Compound; Space group; Case; Functional; Remark; Result
Q³ α-cristobalite SiO₂(101) surface (4.9 SiOH nm⁻²); -; "band of the rock of CH3 bonded to Ga (the higher in wavenumber of 2 such; 2 modes per cell) at the reacting site after the step Hf-O-H* + GaMe3 → Hf-O-GaMe2* + CH4 (earlier: HfCl4 binds at O-H and loses Cl as HCl, then H2O replaces the grafted group's Cl with OH, releasing HCl (three times)), A_cell = 1.6 nm²"; PBEsol; "such values missed their lab check in r2SCAN+rVV10; the product may have lower forms"; harmonic vibrational frequency (intensity-weighted average) 738 cm^-1
a-InGaZnO₄ surface at a coverage of 6.9 OH/nm²; -; "band of the rock of CH3 bonded to C (mixed with the O-C stretch of CH2 bonded to C and O; C-C stretch of CH3 bonded to C; the 2nd highest in wavenumber of 3 such; 3 modes per cell) at the reacting site after the step O-H* + Si(OEt)4 → O-Si(OEt)3* + EtOH, A_cell = 1.2 nm²"; r²SCAN+rVV10; "such values missed their lab check in r2SCAN+rVV10; one small patch, and a learned potential made the glass; the product may have lower forms"; "harmonic vibrational frequency (intensity-weighted average) 1119 cm^-1; vibrational wavenumber in the harmonic approximation with hydrogen exchanged for deuterium 970 cm^-1"
HfO₂; Pca2₁; Oᵢ–Oᵢ pair, charge +2, at a 3-fold site of O, C1 symmetry, local vibrational mode: the highest of 3, mainly a stretch of O-O; HSE06 at r²SCAN's lattice; its lab check passed, but had no case like this; mode frequency (harmonic) 1047 cm^-1
β-Si₃N₄(0001) with NH₂ and NH coverages of 6.0 and 6.0 nm⁻²; -; band of the N-H stretch of weakly hydrogen-bonded NH bonded to two Si (2 modes per cell) at the reacting site before the step Ru(chd)(CO)3 → Ru(chd)(CO)2* + CO (chd = 1,3-cyclohexadiene), A_cell = 1.5 nm²; r²SCAN+rVV10; such values missed their lab check in r2SCAN+rVV10; "harmonic vibrational frequency (intensity-weighted average) 3394 cm^-1; vibrational wavenumber in the harmonic approximation with hydrogen exchanged for deuterium 2479 cm^-1"
(111) face of germanium with one hydrogen atom chemisorbed on each outermost atom; -; "band of the antisymmetric C-H stretch of CH3 bonded to N (the higher in wavenumber of 2 such; 3 modes per cell) at the reacting site after the step Ge-H* + Hf(NMe2)4 → Ge-Hf(NMe2)3* + HNMe2, A_cell = 1.2 nm²"; r²SCAN+rVV10; the product may have lower forms; "harmonic vibrational frequency (intensity-weighted average) 3097 cm^-1; anharmonic frequency (Morse estimate) 2966 cm^-1; vibrational wavenumber in the harmonic approximation with hydrogen exchanged for deuterium 2291 cm^-1"
Si2N2O; Cmc21; B on Si's site next to N on O's site, charge +2, C1 symmetry, local vibrational mode: the 2nd highest of 2; RPBE at r²SCAN's lattice; "its lab check passed, but had no case like this; the ground state's spin is unsure"; mode frequency (harmonic) 1337 cm^-1
bare GaN(10-10); -; "band of the symmetric N-C stretch of CH3 bonded to N (mixed with the rock of CH3 bonded to N; one mode per cell) at the reacting site after the step SiMe3(NMe2) → SiMe3* + NMe2*, 1.0 nm² cell"; r²SCAN+rVV10; the product may have lower forms; "harmonic normal-mode frequency 970 cm^-1; vibrational wavenumber in the harmonic approximation with hydrogen exchanged for deuterium 825 cm^-1"
bare Ir(111) surface; -; band of the Ir-H stretch of IrH bonded to 9 Ir and Si (one mode per cell) at the reacting site before the step SiH2Cl* → SiH2* + Cl* (earlier: SiH2Cl2 dissociates at its bond to Cl), A_cell = 1.0 nm²; r²SCAN+rVV10; "such values missed their lab check in r2SCAN+rVV10; one H had left the Si atom beforehand, which the equation doesn't show"; "harmonic normal-mode frequency 2158 cm^-1; anharmonic frequency (Morse estimate) 2078 cm^-1; vibrational wavenumber in the harmonic approximation with hydrogen exchanged for deuterium 1530 cm^-1"
zinc-blende ZnS; F4̄3m; V_S–Hᵢ pair, charge -1, C2v symmetry, local vibrational mode: the 3rd highest of 3, a bend or wag of H across its bonds to Zn and Zn; PBEsol at r²SCAN's lattice; the cell may be too small; harmonic frequency calculated in the 64-atom host supercell with one k-point 550 cm^-1
hydroxylated α-Al2O3(0001), with 15.3 bridging OH per nm²; -; band of the symmetric Si-C stretch of CH3 bonded to Si (one mode per cell) at the reacting site before the step O-SiMe3* + Al2Me6 → O-Al2Me5* + SiMe4 (earlier: SiMe3(NMe2) binds at O-H and loses NMe2 as HNMe2), 1.4 nm² cell; PBEsol; such values missed their lab check in r2SCAN+rVV10; harmonic normal-mode frequency 622 cm^-1
bare Mo(110) surface; -; "band of the up-and-down vibration of H bonded to three Mo (mixed with the in-plane vibration of H bonded to three Mo; one mode per cell) at the reacting site after the step BH3 → BH2* + H*, A_cell = 1.1 nm²"; PBEsol; "such values missed their lab check in r2SCAN+rVV10; the product may have lower forms"; harmonic normal-mode frequency 1164 cm^-1
bare Rh(111) surface; -; "band of the bend of CH bonded to two C and Rh (mixed with the C-C stretch of CH bonded to two C and Rh; the highest in wavenumber of 6 such; 2 modes per cell) at the reacting site after the step RuCp2 → Ru(C5H5)* + C5H5*, A_cell = 1.0 nm²"; r²SCAN+rVV10; "such values missed their lab check in r2SCAN+rVV10; the product may have lower forms"; "harmonic vibrational frequency (intensity-weighted average) 1373 cm^-1; vibrational wavenumber in the harmonic approximation with hydrogen exchanged for deuterium 1252 cm^-1"
bare Ru(0001) surface; -; band of the antisymmetric W-F stretch of F bonded to Ru and W (one mode per cell) at the reacting site after the step WF5* → WF4* + F* (earlier: WF6 dissociates at its bond to F), A_cell = 1.0 nm²; r²SCAN+rVV10; "such values missed their lab check in r2SCAN+rVV10; the product may have lower forms"; harmonic normal-mode frequency 515 cm^-1
clean Si(001)-(2×1) surface; -; band of the symmetric C-H stretch of CH3 bonded to Ge (one mode per cell) at the reacting site after the step GeH3CH3(g) → GeH2CH3* + H* (at the two atoms of one dimer (bare Si and bare Si)), A_cell = 2.4 nm²; r²SCAN+rVV10; the product may have lower forms; "harmonic normal-mode frequency 3026 cm^-1; anharmonic frequency (Morse estimate) 2898 cm^-1; vibrational wavenumber in the harmonic approximation with hydrogen exchanged for deuterium 2169 cm^-1"